{"formula": "orthorhombic Ga4N3As", "sg": "Pmn2_1, #31", "case": "neutral missing N atom (V(N)) (site 2 of 3), simulation box of 32 atoms", "xc": "HSEsol", "density of states within about 0.4 eV of the Fermi level [states/eV per atom]": 0.108}
{"formula": "cubic Mg-In-Bi compound MgInBi", "sg": "F-43m, #216", "case": "neutral In antisite on the Mg site (In(Mg)), simulation box of 24 atoms", "xc": "GGA-PBEsol", "calculated gap between filled and empty levels [eV]": 0.000}
{"formula": "orthorhombic La-Pd-Cu-Al compound La2PdCu3Al4", "sg": "C222, #21", "xc": "GGA-PBEsol", "lattice constant a [Å]": 6.047, "lattice constant b [Å]": 6.060, "lattice constant c [Å]": 10.07}
{"formula": "monoclinic tantalum tungsten telluride Ta2WTe6", "sg": "C2/m, #12", "xc": "SG4", "calculated band gap [eV]": 0.00}
{"formula": "rhombohedral copper titanium chromium sulfide Cu2Ti3CrS8", "sg": "R-3m, #166", "xc": "r2SCAN meta-GGA", "remark": "not the ground state", "density of states within about 0.4 eV of the Fermi level [states/eV per atom]": 0.368, "largest spin moment on one atom [μB]": 2.802}
{"formula": "orthorhombic tantalum pentoxide", "sg": "Cmmm, #65", "case": "substitutional In on the Ta site (In(Ta)), site fraction 1/12", "xc": "r2SCAN meta-GGA", "substitution energy [eV]": 8.99}
{"formula": "monoclinic Sc4BBr3Cl2(010)", "sg": "C2/m, #12", "case": "slab thickness = 7.2 Å", "xc": "r2SCAN meta-GGA", "mean distance to the nearest neighbour [Å]": 2.424, "distance between the film's outermost nuclei [Å]": 6.040, "shortest distance between two atoms [Å]": 2.193}
{"formula": "trigonal KGeO6I", "sg": "P312, #149", "xc": "MACE-MPA-0 (machine-learned potential)", "lowest optical phonon at the zone centre (negative if imaginary) [cm⁻¹]": 95.66}
{"formula": "tetragonal Mo-Ru-Ni compound MoRu2Ni2(110)", "sg": "I4mm, #107", "case": "slab thickness = 7.4 Å", "xc": "r²SCAN+rVV10", "work function [eV]": 4.85}
{"formula": "Rh3Cu4", "sg": "I4/mmm", "xc": "r²SCAN+SOC", "density of states within about 0.4 eV of the Fermi level [states/eV per atom]": 0.942}
{"formula": "TiPd5Cu2", "sg": "I4/mmm", "case": "(100) surface, 5.9 Å film", "xc": "r2SCAN meta-GGA", "mean distance to the nearest neighbour [Å]": 2.601, "distance between the film's outermost nuclei [Å]": 4.053, "shortest distance between two atoms [Å]": 2.562}
{"formula": "InAl3Sb4", "sg": "R3m", "case": "(11-20) surface, 11.1 Å film", "xc": "HSE06 hybrid DFT", "calculated band gap [eV]": 1.10}
{"formula": "trigonal triuranium octoxide", "sg": "P-31m, #162", "xc": "GGA-PBEsol", "remark": "doubtful", "density of states within about 0.4 eV of the Fermi level [states/eV per atom]": 1.004, "spin polarisation near the Fermi level [%]": 62.76, "largest spin moment on one atom [μB]": 0.761}
{"formula": "zinc-blende indium phosphide(110)", "sg": "F-43m, #216", "case": "slab thickness = 18.7 Å", "measured": "surface energy 0.86 J/m² ((110) face, fracture surface energy)", "xc": "GGA-PBEsol", "surface energy [J/m2]": 0.70}
{"formula": "monoclinic Ge2Si5C(010)", "sg": "Cm, #8", "case": "slab thickness = 3.7 Å", "xc": "HSE06 hybrid DFT", "calculated smallest direct gap [eV]": 0.901}
{"formula": "monoclinic rubidium thorium tin sulfide Rb2ThSnS4", "sg": "P2/m, #10", "case": "neutral missing S atom (V(S)) (next to 1 Sn and 2 Th), simulation box of 32 atoms", "xc": "HISS", "calculated widest gap near the Fermi level [eV]": 1.226, "calculated gap between filled and empty levels [eV]": 1.226}